## rhombohedral InYSe<sub>3</sub> in R-3, neutral indium interstitial, cell size N<sub>atoms</sub> = 30
HSE results
calculated largest gap near E<sub>F</sub>: 0.977 eV
calculated HOMO-LUMO energy gap ΔE<sub>HL</sub>: 0.000 eV

## rhombohedral AlGaS<sub>3</sub> in R32, neutral gallium vacancy, cell size N<sub>atoms</sub> = 40
HSE results
calculated largest gap near E<sub>F</sub>: 2.223 eV
calculated HOMO-LUMO energy gap ΔE<sub>HL</sub>: 0.000 eV